Simulation summary

At the DFT-r2SCAN level, Bi2Rh [Pa-3] shows a calculated bandgap of 0.0 eV. In the lab, Bi2Rh (phase not stated) shows a band gap of 0 eV (a metal, no gap).
At the DFT-r2SCAN level, Ge2Ni3Sr2 [R-3m] shows a calculated bandgap of 0.0 eV.
At the r²SCAN+U+rVV10 level, Cl2Co2O3Te [P2_1/m] shows a current spin polarization P (maximized over direction) of 0.0 %, a max. AM spin splitting of 0.00 eV, an average altermagnetic spin splitting of 0.000 eV and an E(lowest non-altermagnetic order) − E(lowest altermagnetic order) of -11.5 meV per magnetic atom.
According to DFT-PBE, Li2O3Si [C2/c] has a shear modulus G of 120 GPa and a Young's modulus of 282 GPa.
At the the RPA on the volume (on PBEsol's orbitals) level, Al2Se2S [Imm2] shows a V_RPA of 23.91 Å^3/atom.
At the r²SCAN+D4 level, BrI2Lu2 [C2/m] shows a mass density of 6.96 g cm⁻³ and a decomposition energy ΔE_d (compound minus competing phases) of 69 meV/atom.
At the DFT-HSE06 level, Cs2F6Th [P-3m1] shows a net magnetic moment μ of 0.0 μ_B/atom.
At the DFT-HSE06 level, FOTl [Pmn2_1] shows an enthalpy of formation of -1.1 eV atom⁻¹.
According to r²SCAN+U, Co3F4O [Cmcm] has an average volume per atom of 13 Å^3/atom.
At the r²SCAN+rVV10 level, Fe2S4V [Fdd2] shows an enthalpy of formation of -0.8 eV atom⁻¹.
At the r²SCAN+rVV10 level, AsLi2Rb [Pmmn] shows a net magnetic moment μ of 0.0 μ_B/atom.
At the DFT-r2SCAN level, Be2CoCu2 [I4/mmm] shows a net magnetic moment μ of 0.0 μ_B/atom.
According to r²SCAN+rVV10, Nd(OH)3 [P63/m] (no spin) has an average volume per atom of 9 Å^3/atom.
At the r²SCAN+rVV10 level, O4PSb [P2_1/m] shows a mass density of 4.46 g cm⁻³, a decomposition energy ΔE_d (compound minus competing phases) of -73 meV/atom and a crystal binding energy relative to isolated atoms of 5.02 eV atom⁻¹. Experiment gives O4PSb (P21/m) a density of 4.45 g/cm³ (X-ray density).
At the a learned potential level, F3MnNa [P1] (pair: Mn Na) shows a minimum MLIP antisite pair formation energy (cells relaxed with the MLIP, not with DFT) of 0.00 eV and a lowest alternative site-ordering energy with the crystal as zero, by MLIP on cells optimised with the MLIP and not DFT (smallest cells, or any cell when clearly below zero) of -14 meV/atom.
At the DFT-r2SCAN level, CuNi3O4 [Cmmm] shows a bulk modulus B_0 of 200 GPa.